Computed values

formula	space group	case	method	result
cubic ruthenium monosilicide	Pm3̄m, no. 221	randomly distributed Si_Ru substitutional defects, 2.8 defects per 100 lattice sites, i.e. 6% of the Ru sublattice	PBEsol	typical Ru–Ru NN distance 2.91 Å; typical dNN(Ru→Si) 2.49 Å; typical Si–Si NN distance 2.84 Å
cubic ruthenium aluminide	Pm3̄m, no. 221	random vacancies on the Ru sublattice, 11.8 defects per 100 lattice sites, i.e. 24% of the Ru sublattice	PBEsol	typical Ru–Ru NN distance 2.93 Å; typical dNN(Ru→Al) 2.53 Å; typical Al–Al NN distance 2.90 Å
cubic tantalum carbide	Fm3̄m, no. 225	randomly distributed Ru_Ta substitutional defects, 12.0 defects per 100 lattice sites, i.e. 24% of the Ta sublattice	PBEsol	typical Ru–Ru NN distance 3.24 Å; typical dNN(Ru→Ta) 2.88 Å; typical dNN(Ru→C) 2.09 Å; typical Ta–Ta NN distance 3.06 Å; typical dNN(Ta→C) 2.16 Å; typical C–C NN distance 3.04 Å